Simulation summary

free pair of neutral potassium and silver atoms, lowest electronic state found, relative to the separated-atom limit by scalar-relativistic r2SCAN (remark: not checked against measurements) → interaction energy (2 Å apart) 1.230 eV, interaction energy (2.2 Å apart) -0.210 eV, interaction energy (2.4 Å apart) -0.970 eV
reaction TaF5(g) + Si2H6(g) → Ta(SiH3)F4(g) + SiH3F(g) by ωB97M-V//ωB97X-D3(BJ) (remark: not checked against measurements) → activation enthalpy at 298 K (from separated reactants, singlet path) 101.5 kJ/mol
TiN (space group No. 225), Al diffusion by exchange with a vacancy, substitutional on the N site, paired with a N vacancy, chemical potentials limited by the elemental phases or spontaneous vacancy formation, competing compounds neglected by DFT (r2SCAN) (remark: this method missed its lab check; diffusion in real samples may be far faster) → activation energy of diffusion with equilibrium vacancies (Ti-rich) 2.07 eV, activation energy of diffusion with equilibrium vacancies (N-rich) 4.28 eV
isolated slab with 12 metal-atom layers built from bulk P21/c ZrO2 in the (-101) orientation, no adsorbates by PBEsol on r2SCAN+rVV10 geometries (remark: not checked against measurements) → surface energy (mean of both faces) 1.34 J/m2, energy relative to the bulk monoclinic (P21/c) phase 246.7 meV per cation, magnitude of the difference between its faces' vacuum levels 0.00 eV
bare W(110), reaction C3H9Si* + H2O → C3H10OSi + H* at a full inhibitor layer of chlorotrimethylsilane (bound by SiMe3Cl → SiC3H9* + Cl*; 2.0 per nm²), 1.48 nm² cell by RPBE//r2SCAN+rVV10 (remark: r2SCAN+rVV10 missed its lab check on layers' densities and losses) → reaction energy (from the separated reactants to the adsorbed products) -1.25 eV, reaction energy (from the separated reactants to the separated products) -1.34 eV, desorption energy of the gaseous product -0.09 eV
gas-phase dissociative electron attachment e⁻ + AlMe(NHMe) → AlMe + NHMe⁻ by PBE0-D3(BJ)//ωB97X-D3(BJ) (remark: not checked against measurements) → thermochemical threshold energy at 0 K 2.42 eV
anatase TiO2 with 1 Pb for Ti and 2 Ta for Ti in 8 formula units, lowest arrangement found, stress-free, space group P2, the ideal anatase cell's axes a ≤ b, single domain at 0 K and fixed strain by DFT-PBEsol (remark: the same calculation in r2SCAN+rVV10 missed its lab check; functionals disagree on how polar it is) → permittivity between fields of ±1 MV/cm (along b) 43.0, polarization induced by 1 MV/cm (along b, in the stiffer sense) 3.47 μC/cm², energy density stored at 1 MV/cm (along b, in the stiffer sense) 1.70 J/cm³, polarization induced by 1 MV/cm (along b, in the softer sense) 3.96 μC/cm², energy density stored at 1 MV/cm (along b, in the softer sense) 2.01 J/cm³
amorphous mixed oxide of indium, gallium and zinc in the atomic proportions 1:1:4, O atom (bonded to 1 In and 3 Zn; 3.97 Å from the defect) at an O vacancy (charge 0; the missing O was bonded to 1 In, 1 Ga and 1 Zn; nearest metals Ga at 1.4 Å, In at 1.8 Å, Zn at 2.5 Å, In at 3.5 Å and In at 3.5 Å) by LAK on r2SCAN geometries (remark: such values missed their lab check; a learned potential made the glass) → quadrupole coupling C_Q of ¹⁷O -2.48 MHz
BH2N(C(CH3)(NCH3))(CH3)/Ni(111) by optB88-vdW//rev-vdW-DF2 (remark: the same calculation in rev-vdW-DF2 missed its lab check on binding energies) → harmonic free energy of adsorption at 10 Pa (200 °C) -0.78 eV, harmonic free energy of adsorption at 10 Pa (300 °C) -0.46 eV, harmonic free energy of adsorption at 10 Pa (400 °C) -0.14 eV
indium-doped AlN, hexagonal BN-like polymorph with planarity enforced, 16.7% cation-site doping, film constrained in plane to the (0001) net of the wurtzite phase, equibiaxial strain -1%, alloy modeled by one Al40In8N48 SQS by r2SCAN+rVV10 → volume per cation site 20.34 Å³, c/a ratio 1.517, mean in-plane stress (positive if tensile) -35.4 GPa
MoSSe/WSe2 bilayer (AbA BaB stacking, top layer ordered S-Mo-Se from the interface outward), stacking sequence read from the bottom up, capital letters denote anions, lattice-matched by strain by rev-vdW-DF2 (remark: not checked against measurements; sensitive to the choice of valence shells) → interlayer spacing between the facing atomic planes 3.090 Å
β-Si3N4, In replacing Si, 1×10²⁰ cm⁻³ defects in the -3 charge state, In displaced on relaxation into an interstitial–vacancy-like pair, without phonon–carrier scattering by PBEsol (partly with r2SCAN force constants) + T-matrix and Boltzmann transport (remark: the same calculation in r2SCAN missed its lab check on dopants that give free carriers; the defect's scattering is probably a little low; this method makes the pure crystal's conductivity far too high) → lattice thermal conductivity at 300 K (perpendicular to c) 41.0 W/(m K), lattice thermal conductivity at 300 K (along c) 67.1 W/(m K)
amorphous In2O3, O atom (bonded to 3 In at 2.10 to 2.12 Å), undefected host, quenched structure no. 4 by HSE06 on r2SCAN geometries (remark: such values missed their lab check; a learned potential made the glass) → quadrupole coupling C_Q of ¹⁷O 5.22 MHz
amorphous Al2O3 film surface with an areal OH density of 7.2/nm², reaction Si(nBu)(OH)3 → C4H11O3Si* + H* (by O-H scission; Si(nBu)(OH)3 = butyltrihydroxysilane), 1.11 nm² surface unit cell by r2SCAN+rVV10 (remark: one patch of a glass that a learned potential made; the slab has a lower form) → length of the new H-O bond in the product 0.99 Å, length of the new O-Al bond in the product 1.76 Å
one Rh atom on free-standing graphene with a single C vacancy by HSE06+rVV10 on r2SCAN+rVV10 geometries (remark: not checked against measurements; leaving the opening costs more) → barrier to pass through the sheet from where it lands 4.00 eV
one Al atom on a free-standing trigonal-prismatic (1H) MoS2 monolayer with two adjacent S top-bottom pairs missing by rev-vdW-DF2 on r2SCAN+rVV10 geometries (remark: not checked against measurements; leaving the opening costs more) → barrier to pass through the sheet from its deepest site 1.19 eV
Si-N bond breaking by H2O (HF-assisted, aqueous, Si3N4 cluster model Si(NHSiH3)2(OH)-NHSiH3), associative pathway, 3 additional explicit waters, etchant concentration 1 mol/L by PBE0-D3(BJ)/SMD//B3LYP-D4 (remark: this method missed its lab check) → Gibbs energy of the reactant complex relative to the separated reactants (25 °C) 18.8 kJ/mol, Gibbs energy of the first transition state relative to the separated reactants (Si-O forms, 25 °C) 67.0 kJ/mol, Gibbs energy of the intermediate relative to the separated reactants (adduct, 25 °C) 51.1 kJ/mol, Gibbs energy of the product complex relative to the separated reactants (25 °C) -23.7 kJ/mol
non-defect O atom near the interface of a-InGaZnO4 with an a-HfO2 overlayer, 2.8 Å into the amorphous InGaZnO4 from interface 2, total charge +1, reaction: O-H → H on another O, sought towards the channel's middle by HISS + transition-state theory with a kT/h prefactor (remark: one path at one site in one model; not checked against measurements) → log10 of the zero-point-corrected forward rate per second (at 125 °C) 7.6, log10 of the zero-point-corrected forward rate per second (at 400 °C) 10.0
the aqueous equilibrium [Ga(HO2)(H2O)5]²⁺ ⇌ [Ga(HO2)(OH)(H2O)4]⁺ + H⁺, ligand, in any protonation state: peroxide by ωB97M-V/C-PCM//B3LYP-D4 with no outer waters and a literature proton hydration energy (remark: the same calculation in ωB97M-V/SMD missed its lab check) → pKa at 25 °C -6.9
CuAl2 (space group No. 140), (110) face, outer planes as cut: Cu2/Al/Al2/Al at depths of 0.0/0.8/2.1/3.5 Å, axes: 6.0 × 6.0 × 4.9 Å by RPBE//rev-vdW-DF2 (remark: not checked against measurements) → surface energy (at mid-range chemical potentials) 1.63 J/m2
ZrBi2 (space group No. 58), at the r2SCAN equilibrium geometry, lattice constants ordered c < a < b by LAK (remark: without dispersion, so weakly bound layers or chains may lie too far apart) → ballistic conductance per area (across the (111) plane) 0.0926 ×10¹⁵ S/m²
4H-SiC (space group P63mc), P on C's site next to a vacancy of C, 4H polytype, charge 0, spin 1/2, on the hexagonal site of C and the quasi-cubic site of C, about Cs symmetry, nucleus: Si with 4 C at 1.88 to 1.89 Å, 3.11 Å from the atom with the most spin, mean of 2 alike by PBEsol on HSE06 geometries (remark: this charge is never the stable one) → net spin on the atom (in its Voronoi cell) 0.007 electrons
N vacancy near the SiO2/Si3N4 interface, at a depth of 4.6 Å in amorphous Si3N4 from interface 1, 3-fold coordinated by Si by DFT (r2SCAN) (remark: one site in one model; one charge is only metastable; the glass itself may hold the carrier; not converged with the cell's size; the same calculation in HSE06 missed its lab check) → transition level above valence band of amorphous Si3N4 (-2/-3) 3.61 eV
clean cobalt (0001) surface, ordered monolayer of the amine C8H19N (R-NH2 → RNH2*, R = octyl), packing density 5.44 molecules/nm², 2 per supercell by rev-vdW-DF2 → number of gauche bonds in the tails 0 per cell, mean number of bonds to the surface 1 per molecule, mean bond length from the molecule's N to the surface's Co 2.14 Å
zincite (ZnO), complex of Ag replacing Zn and S replacing O, charge +3, atom: O with 1 S at 1.62 Å and 1 Zn at 2.14 Å, 1.6 Å from the defect by HSE06 ΔSCF on r2SCAN geometries (remark: such values missed their lab check) → core-level O 1s binding-energy shift (relative to the perfect crystal) 3.14 eV
N2 adsorbed on Rh(111) by detailed balance with unit sticking on r2SCAN+rVV10//rev-vdW-DF2 (remark: the same calculation in rev-vdW-DF2 missed its lab check on binding energies; the slab's lower magnetic state isn't used) → log10 of the desorption rate constant in s⁻¹ (200 °C) 7.8, log10 of the desorption rate constant in s⁻¹ (300 °C) 9.0, log10 of the desorption rate constant in s⁻¹ (400 °C) 9.9
Mg-substituted rutile TiO2 (8-f.u. supercell, 1 Mg_Ti, 1 oxygen vacancy), lowest-energy arrangement considered, (101) film with in-plane lattice parameters fixed to those of SnO2, SG P1, axes as in ideal rutile by r2SCAN+rVV10 (remark: not checked against measurements; for one orientation of the dopants; undoped rutile TiO2 comes out much too soft; includes local shifts around the defects) → mean polar displacement of Ti along a 0.072 Å, mean polar displacement of Ti along b 0.016 Å, mean polar displacement of Ti along c 0.090 Å
P segregated at the Σ5 (310)[001] symmetric tilt grain boundary in fcc Cu, substitutional at a Cu site 1.1 Å from the GB plane, one solute per 0.81 nm² by DFT (r2SCAN) (remark: this method missed its lab check) → segregation energy from a substitutional site in bulk Cu (negative if bound) -0.76 eV
NbAs (space group No. 109), freestanding 1.18-nm-thick (001)-oriented thin film, thickness: 8 atomic layers, termination: asymmetric (Nb on top), top-side adsorbate: ordered Cl at 8.3 atoms/nm², temperature: 300 K, transport axis: in-plane <100> with the higher conductance by PBEsol on rescaled r2SCAN geometries (remark: not checked against measurements) → ballistic conductance per width 7.89 G₀/nm, ballistic conductance per cross-sectional area 0.523 ×10¹⁵ S/m², ratio to the bulk's ballistic conductance per area 9.62, ratio to the bulk's conductivity (at the same constant relaxation time) 7.49, ratio to the clean film's ballistic conductance (along the same crystal direction) 1.28
gas-phase reaction Al(dmap)I2 → Al(CH3)I2 + CH3N(CH3)CH2CHO, dmap: 1-dimethylamino-2-propoxide by RPBE//PBE0-D3(BJ) (remark: not checked against measurements) → reaction enthalpy at 298 K 195.6 kJ/mol
nitrided SiO2 on Si(001), Si dangling bond (backed by three Si, a centre of the Pb family) near the interface, 1.0 Å from interface 1 on the Si side by hybrid DFT (HSE06) (remark: one site in one model) → net spin moment (charge state +1) 0.00 μB, length of the Si atom's shortest bond, to Si (charge state +1) 2.312 Å, intrinsic atomic orbital (IAO) charge of the Si atom (charge state +1) 0.22 e
cubic BAs, Cl interstitial by hybrid DFT (HSE06) (remark: a lower state may be missing; not converged with the cell's size; this method missed its lab check on levels) → zero phonon line (hole capture at charge -1) 1.29 eV, relaxation energy (hole capture at charge -1) 0.19 eV, mean phonon energy (hole capture at charge -1) 47 meV, lower bound on the Huang Rhys factor (hole capture at charge -1) 3.9, classical barrier to nonradiative capture (hole capture at charge -1) 1.66 eV, emission peak if radiative (hole capture at charge -1) 1.11 eV